## orthorhombic CaSc2S4 (Pnma, no. 62)
r2SCAN with spin–orbit coupling results
intrinsic σ/τ along the a axis at 900 K: 0.00022 ×10¹⁸ per Ω m s
intrinsic σ/τ along b at 900 K: 0.00032 ×10¹⁸ per Ω m s
σcc/τ at zero doping and T = 900 K: 0.00014 ×10¹⁸ per Ω m s